Crystal; Case; Method; Remark; 298 K reaction enthalpy [kJ/mol]
gas-phase abstraction Ru(CH2CHCH2)2(cod) + OH → Ru(cyclo[CH2CH2CHCHCH2CHCHCH])(CH2CHCH2)2 + H2O; cod: 1,5-cyclooctadiene; PW6B95-D3(BJ)//ωB97X-D3(BJ); the same calculation in ωB97M-V missed its lab check on transition metals' reaction enthalpies; -93.5